amorphous GeO2, one H2O molecule, at one cell's lowest site, centred 2.35 Å from the nearest atom of the undisturbed glass, closest contact H to O 1.74 Å, at rest by r2SCAN+rVV10 (remark: a learned potential made the glass) => net Bader charge on the molecule 0.06 e, largest bond distance within the molecule 0.989 Å, max. atomic displ. (host atoms) 0.39 Å, distortion energy of the glass matrix 0.81 eV
Y2Si2O7 glass, one H2 molecule, at one cell's bottleneck, in a ring of 3 Y and 3 O atoms, centred 1.86 Å from the nearest atom of the undisturbed glass, closest contact H to O 1.86 Å, at the transition state by r2SCAN+rVV10 (remark: a learned potential made the glass; bonds of the glass change; a lower path may be missing) => net Bader charge on the molecule -0.03 e, molecular bond length 0.750 Å, max. atomic displ. (host atoms) 1.02 Å, distortion energy of the glass matrix 0.53 eV
low-k organosilicate glass (SiCOH) with a 1:1 CH3:Si ratio (Si22C22O33H66 supercell), one NO molecule, at the TS, bottleneck of one cell, d(center–nearest atom) = 1.57 Å in the unperturbed host, guest–host d_min = 2.27 Å for N···H by r2SCAN+rVV10 (remark: the glass is a bond-switching model; the search can miss sites where the gas takes an electron or reacts; what the saddle joins is unconfirmed; the top is approximate, as no saddle converged) => net Bader charge on the molecule -0.05 e, fraction of the free-molecule spin retained on the molecule 0.97, molecular bond length 1.166 Å, max. atomic displ. (host atoms) 1.66 Å, distortion energy of the glass matrix 0.31 eV
GeS2 glass, one H2O molecule, at the TS, bottleneck of one cell, d(center–nearest atom) = 2.58 Å in the unperturbed host, guest–host d_min = 2.44 Å for H···S by r2SCAN+rVV10 (remark: a learned potential made the glass; what the saddle joins is unconfirmed; the barrier is only a lower bound for its path; one of the path's saddles is unconfirmed, so the barrier may be too low; a lower path may be missing) => net Bader charge on the molecule -0.04 e, largest bond distance within the molecule 0.972 Å, max. atomic displ. (host atoms) 0.70 Å, distortion energy of the glass matrix 0.43 eV
amorphous SiO2 of ordinary density, built by bond switching, one Cl2 molecule, at one cell's bottleneck, in a ring of 8 Si and 8 O atoms, centred 2.34 Å from the nearest atom of the undisturbed glass, closest contact Cl to O 2.75 Å, at the transition state by r2SCAN+rVV10 (remark: the glass is a bond-switching model) => net Bader charge on the molecule 0.01 e, molecular bond length 1.973 Å, max. atomic displ. (host atoms) 0.42 Å, distortion energy of the glass matrix 0.38 eV
ZrSiO4 glass, one triplet O2 molecule, at one cell's bottleneck, in a ring of 5 Zr, 4 Si and 9 O atoms, centred 2.01 Å from the nearest atom of the undisturbed glass, closest contact O to O 2.44 Å, at the transition state by r2SCAN+rVV10 (remark: a learned potential made the glass; bonds of the glass change; the search can miss sites where the gas takes an electron or reacts) => net Bader charge on the molecule -0.04 e, fraction of the free-molecule spin retained on the molecule 0.98, molecular bond length 1.225 Å, max. atomic displ. (host atoms) 1.26 Å, distortion energy of the glass matrix 0.69 eV
Si36N22C28H54 model of a-SiCN:H at 39 at% H, one CO2 molecule, at one cell's bottleneck, in a ring of 14 Si, 8 C and 6 N atoms, centred 1.98 Å from the nearest atom of the undisturbed glass, closest contact O to H 2.27 Å, at the transition state by r2SCAN+rVV10 (remark: the glass is a bond-switching model; for the intact gas, which may also react with the glass) => net Bader charge on the molecule -0.04 e, largest bond distance within the molecule 1.169 Å, max. atomic displ. (host atoms) 0.86 Å, distortion energy of the glass matrix 0.22 eV
TiSi2O6 glass, one CO molecule, at one cell's bottleneck, in a ring of 3 Ti, 4 Si and 7 O atoms, centred 2.13 Å from the nearest atom of the undisturbed glass, closest contact C to O 2.46 Å, at the transition state by r2SCAN+rVV10 (remark: a learned potential made the glass) => net Bader charge on the molecule -0.02 e, molecular bond length 1.139 Å, max. atomic displ. (host atoms) 0.35 Å, distortion energy of the glass matrix 0.41 eV